orthorhombic Cu3AlPt2TaTi (Pmm2); GGA-PBEsol (remark: doubtful: the cell and its end members may not have kept one structure); mixing enthalpy with respect to Pmm2 TiTaPt2Al4 and Pmm2 TiTaPt2Cu4: 2.125 meV atom⁻¹